{"compound": "rhombohedral CoCuSi4", "space_group": "R-3m", "method": "r2SCAN", "density of electronic states g(E) within roughly 0.2 eV on either side of the Fermi level [states/eV per atom]": 0.255}
{"compound": "orthorhombic ordered Zr0.5Ti0.5N(010)", "space_group": "Pmmn", "system": "8.8 Å thick film", "method": "PBEsol", "density of electronic states g(E) within roughly 0.2 eV on either side of the Fermi level [states/eV per atom]": 0.423}
{"compound": "TaNb5P6", "space_group": "Imm2", "system": "(010) surface, 15.1 Å film", "method": "PBEsol", "density of electronic states g(E) within roughly 0.2 eV on either side of the Fermi level [states/eV per atom]": 0.428}
{"compound": "gamma-TiCu(001)", "system": "11.9 Å thick film", "method": "PBE", "density of electronic states g(E) within roughly 0.2 eV on either side of the Fermi level [states/eV per atom]": 1.161}
{"compound": "tetragonal HfZrZn(110)", "space_group": "I4mm", "system": "11.4 Å thick film", "method": "PBE", "density of electronic states g(E) within roughly 0.2 eV on either side of the Fermi level [states/eV per atom]": 0.967}
{"compound": "tetragonal ThPt2Si2(100)", "space_group": "P4/nmm", "system": "6.4 Å thick film", "method": "r2SCAN", "remark": "doubtful", "density of electronic states g(E) within roughly 0.2 eV on either side of the Fermi level [states/eV per atom]": 0.537}
{"compound": "TiMoC2", "space_group": "R-3m", "system": "(11-20) surface, 4.5 Å film", "method": "PBEsol", "density of electronic states g(E) within roughly 0.2 eV on either side of the Fermi level [states/eV per atom]": 0.415}
{"compound": "orthorhombic MgAlB4(100)", "space_group": "Immm", "system": "9.1 Å thick film", "method": "LDA", "density of electronic states g(E) within roughly 0.2 eV on either side of the Fermi level [states/eV per atom]": 0.188}
{"compound": "rhombohedral TiTaC2(11-20)", "space_group": "R-3m", "system": "9.3 Å thick film", "method": "RPBE", "density of electronic states g(E) within roughly 0.2 eV on either side of the Fermi level [states/eV per atom]": 0.376}
{"compound": "monoclinic CoPtSi2(001)", "space_group": "P21", "system": "4.7 Å thick film", "method": "RPBE", "remark": "doubtful", "density of electronic states g(E) within roughly 0.2 eV on either side of the Fermi level [states/eV per atom]": 0.535}
{"compound": "rhombohedral Sb(0001)", "space_group": "R-3m", "system": "11.1 Å thick film", "method": "PBE", "remark": "doubtful", "density of electronic states g(E) within roughly 0.2 eV on either side of the Fermi level [states/eV per atom]": 0.082}
{"compound": "face-centered cubic Pd(111)", "system": "17.9 Å thick film", "method": "RPBE", "density of electronic states g(E) within roughly 0.2 eV on either side of the Fermi level [states/eV per atom]": 2.196}
{"compound": "orthorhombic CoFe", "space_group": "Cmmm", "experiment": "CoFe (Pm-3m): ordered moment = 2.9 μB (for Fe)", "method": "RPBE", "density of electronic states g(E) within roughly 0.2 eV on either side of the Fermi level [states/eV per atom]": 0.785, "mean magnitude of the group velocity on the Fermi surface [10⁵ m/s]": 3.974, "spin polarization near E_F [%]": -63.26, "highest spin magnetic moment among all atomic sites [μB]": 2.678}
{"compound": "orthorhombic InSb(010)", "space_group": "Pmmn", "system": "6.1 Å thick film", "method": "WC", "density of electronic states g(E) within roughly 0.2 eV on either side of the Fermi level [states/eV per atom]": 0.703}
{"compound": "CoAg", "system": "(11-20) slab, about 8 Å thick, with aluminum in place of the outermost silver", "method": "RPBE", "density of electronic states g(E) within roughly 0.2 eV on either side of the Fermi level [states/eV per atom]": 0.719, "spin polarization near E_F [%]": -62.03, "highest spin magnetic moment among all atomic sites [μB]": 1.785}
{"compound": "hexagonal NbSi2(0001)", "system": "8.8 Å thick film", "method": "PBEsol", "density of electronic states g(E) within roughly 0.2 eV on either side of the Fermi level [states/eV per atom]": 0.763}
{"compound": "HfVS4", "space_group": "P2/m", "method": "PBE+D3(BJ)", "density of electronic states g(E) within roughly 0.2 eV on either side of the Fermi level [states/eV per atom]": 0.461, "spin polarization near E_F [%]": 87.21, "highest spin magnetic moment among all atomic sites [μB]": 1.021}
{"compound": "trigonal GaVC2(11-20)", "space_group": "P3m1", "system": "8.4 Å thick film", "method": "PBE", "density of electronic states g(E) within roughly 0.2 eV on either side of the Fermi level [states/eV per atom]": 0.361}
{"compound": "tetragonal TiReFeCo", "space_group": "P4mm", "method": "PBEsol", "density of electronic states g(E) within roughly 0.2 eV on either side of the Fermi level [states/eV per atom]": 1.245, "mean magnitude of the group velocity on the Fermi surface [10⁵ m/s]": 1.890, "spin polarization near E_F [%]": -27.86, "highest spin magnetic moment among all atomic sites [μB]": 1.513}
{"compound": "rhombohedral GeSb2Se4", "space_group": "R-3m", "method": "LDA", "remark": "doubtful", "density of electronic states g(E) within roughly 0.2 eV on either side of the Fermi level [states/eV per atom]": 0.280}
{"compound": "orthorhombic Ge5C", "space_group": "Imm2", "method": "RPBE", "density of electronic states g(E) within roughly 0.2 eV on either side of the Fermi level [states/eV per atom]": 0.069}
{"compound": "CuAl2-type Zr2Rh(101)", "system": "8.4 Å thick film", "method": "r2SCAN", "density of electronic states g(E) within roughly 0.2 eV on either side of the Fermi level [states/eV per atom]": 1.151}
{"compound": "hexagonal LaNiSnH2(11-20)", "space_group": "P63/mmc", "system": "8.9 Å thick film", "method": "PBE", "density of electronic states g(E) within roughly 0.2 eV on either side of the Fermi level [states/eV per atom]": 0.543}
{"compound": "tetragonal HfCoNiSi2(100)", "space_group": "I-4m2", "system": "7.4 Å thick film", "method": "PBEsol", "remark": "doubtful: the cells may be in different spin or electronic states, so their differences needn't come from the stated change", "density of electronic states g(E) within roughly 0.2 eV on either side of the Fermi level [states/eV per atom]": 0.764}